Simulation summary

bixbyite Y2O3, (O_i + Zr_Y) complex, charge state +1, C1 symmetry by RPBE at r2SCAN's lattice -> bond length O-O (at the defect) 1.488 Å